Relaxed structures from a DFT study of the gas-phase protolysis Ti(N(CH3)2)2Cl2 + N2H4 → Ti(N(CH3)2)2(NH2NH)Cl + HCl

They can include metastable forms and fragments. Learned potentials proposed many of the starting structures.

A free molecule (4 C, 1 Cl, 15 H, 4 N and 1 Ti atoms, singlet), relaxed in ωB97X-D3(BJ):
25
pbc="F F F"
Ti 0.375 0.614 -0.359
C -1.981 -0.599 -1.277
H -2.259 -0.648 -2.346
H -2.588 -1.345 -0.728
H -2.262 0.402 -0.908
N -0.56 -0.827 -1.084
C -0.091 -2.11 -1.553
H 0.986 -2.216 -1.353
H -0.261 -2.233 -2.641
H -0.61 -2.941 -1.039
C 0.31 1.813 2.212
H 0.942 2.47 1.594
H 0.919 1.455 3.065
H -0.512 2.434 2.615
N -0.206 0.709 1.423
C -1.036 -0.196 2.188
H -0.477 -0.639 3.035
H -1.393 -1.017 1.55
H -1.916 0.327 2.61
Cl -0.134 2.657 -1.261
N 2.211 0.252 -0.236
H 3.102 0.257 0.239
N 2.23 0.443 -1.634
H 2.67 1.301 -1.946
H 2.541 -0.362 -2.163

An intermediate (4 C, 2 Cl, 16 H, 4 N and 1 Ti atoms, singlet), relaxed in ωB97X-D3(BJ):
27
pbc="F F F"
Ti -0.053 0.665 -0.655
C -0.712 -0.396 2.051
H -1.596 -0.149 2.667
H 0.152 -0.574 2.715
H -0.916 -1.316 1.486
N -0.402 0.688 1.138
C -0.166 1.968 1.798
H -1.064 2.287 2.355
H 0.055 2.751 1.053
H 0.692 1.883 2.486
C -0.3 -2.233 -1.72
H 0.797 -2.294 -1.687
H -0.629 -2.449 -2.753
H -0.7 -3.032 -1.068
N -0.75 -0.934 -1.283
C -2.199 -0.783 -1.274
H -2.487 0.212 -0.888
H -2.625 -0.866 -2.29
H -2.675 -1.537 -0.62
Cl 2.987 0.213 1.95
Cl -0.824 2.414 -1.881
N 1.951 1.305 -0.563
H 2.41 1.437 0.372
H 2.435 1.777 -1.318
N 1.899 -0.117 -0.721
H 2.313 -0.475 0.185
H 2.408 -0.441 -1.535
